{"compound": "gas-phase EI fragmentation Ta(SH) + e⁻ → [SH]⁺ + Ta + 2e⁻", "method": "PBE0-D3(BJ)//ωB97X-D3(BJ)", "remark": "not checked against measurements; a ground state's spin is unsure; an atom's spin-orbit lowering may be too small", "thermochemical threshold at 0 K [eV]": 13.77}
{"compound": "the gas-phase dissociative electron attachment e⁻ + GaHFCl → GaFCl + H⁻", "method": "ωB97M-V//ωB97X-D3(BJ)", "remark": "not checked against measurements", "thermochemical threshold at 0 K [eV]": 2.56}
{"compound": "gas-phase dissociative ionization e⁻ + GaMe(NH3) → Ga(NH3) + CH3⁺ + 2 e⁻", "method": "CCSD(T)//ωB97X-D3(BJ)", "remark": "not checked against measurements", "thermochemical threshold at 0 K [eV]": 12.45}
{"compound": "gas-phase dissociative attachment (e + CH₂=CHCN → H + CHCHCN⁻)", "system": "parent molecule: acrylonitrile", "method": "ωB97M-V//ωB97X-D3(BJ)", "remark": "not checked against measurements", "thermochemical threshold at 0 K [eV]": 2.89}
{"compound": "gas-phase dissociative electron attachment e⁻ + SeMe(vinyl) → Se(vinyl) + CH3⁻", "method": "PBE0-D3(BJ)//ωB97X-D3(BJ)", "remark": "not checked against measurements", "thermochemical threshold at 0 K [eV]": 2.64}
{"compound": "dipolar dissociation (DD) channel e⁻ + MoHCl₄ → Cl⁻ + [MoHCl₃]⁺ + e⁻ (gas phase)", "method": "r²SCAN-D4//ωB97X-D3(BJ)", "remark": "not checked against measurements", "thermochemical threshold at 0 K [eV]": 7.70}
{"compound": "gas-phase dissociative ionization e⁻ + HiPr-fmd → CH3CHNHCHNCH(CH3)2⁺ + CH3 + 2 e⁻", "system": "parent molecule: N,N'-diisopropylformamidine", "method": "B2GP-PLYP-D3(BJ)//ωB97X-D3(BJ)", "remark": "this method's mean absolute error is over its lab check's limit", "thermochemical threshold at 0 K [eV]": 9.07}
{"compound": "gas-phase dissociative ionization e⁻ + PCl2(NEtMe) → PCl2⁺ + NEtMe + 2 e⁻", "method": "r²SCAN-D4//ωB97X-D3(BJ)", "remark": "not checked against measurements", "thermochemical threshold at 0 K [eV]": 11.46}
{"compound": "the gas-phase dissociative ionization e⁻ + AcOMe → CH3OCO⁺ + CH3 + 2 e⁻", "system": "parent molecule: methyl acetate", "method": "CCSD(T)//ωB97X-D3(BJ)", "thermochemical threshold at 0 K [eV]": 11.37}
{"compound": "the gas-phase dissociative electron attachment e⁻ + P(SiH3) → P + SiH3⁻", "method": "PBE0-D3(BJ)//ωB97X-D3(BJ)", "remark": "not checked against measurements", "thermochemical threshold at 0 K [eV]": 1.38}
{"compound": "dissociative attachment process e + TaO₂Cl → Cl⁻ + TaO₂ in the gas phase", "method": "PBE0-D3(BJ)//ωB97X-D3(BJ)", "remark": "not checked against measurements", "thermochemical threshold at 0 K [eV]": 0.99}
{"compound": "gas-phase DEA pathway from Ru(O₂CH)₂ to the fragment anion O₂CH⁻ and its neutral counterpart Ru(O₂CH)", "method": "ωB97M-V//ωB97X-D3(BJ)", "remark": "not checked against measurements", "thermochemical threshold at 0 K [eV]": 0.99}